First-principles data

compound	space group	case	theory	remark	result
FeNb2S6	Cm	-	r²SCAN+D3(BJ)	-	computed band gap Eg 1.25 eV
orthorhombic AgCNS	Pnnm	Bi substituting for Ag, 1 in 8	PET-OMat-S (machine-learned potential)	-	energy of substitution 1.10 eV
Zn2MgTe3	Cmc2_1	(0 1 0)-oriented surface, 11.4 Å film	HISS	-	computed direct band gap 3.023 eV
InZr6C	R-3	N_{C}, 1 in 4	HISS	-	DOS within ~0.4 eV of EF 0.579 states/eV per atom
CaSr2I6	-	Se_{I} (next to 2 Ca and 1 Sr) in a sheet, 1 in 18	r²SCAN+rVV10	-	EA 5.33 eV
AcCN2F	P21/m	(010) surface, 8.2 Å film	r²SCAN+SOC	-	EA 0.90 eV
ScTeI	Pmmn	nanosheet, 3 layers	HSE06+D3	-	computed band gap Eg 1.52 eV
Ni4ScLa	F-43m	V_{Ni}×, 24-atom cell	r²SCAN+rVV10	-	DOS within ~0.4 eV of EF 0.695 states/eV per atom
Zn4CdSe2Te3	Cm	Sb_{Te} (next to 3 Cd and 1 Zn), 1 in 9	r²SCAN+rVV10	doubtful: it includes the strain energy of another functional's geometry	energy of substitution 1.49 eV
L12 Co3V	-	W_{Co}, 1 in 24	HSE03	-	DOS within ~0.4 eV of EF 0.468 states/eV per atom
monoclinic niobium ditelluride	-	Na_{Nb} (site 2 of 2), 1 in 9	SOGGA	-	DOS within ~0.4 eV of EF 0.500 states/eV per atom
Zr10NiSnSb4	C2	neutral Zr vacancy (15-fold site), 32-atom cell	DFT-HSE06	-	DOS within ~0.4 eV of EF 0.649 states/eV per atom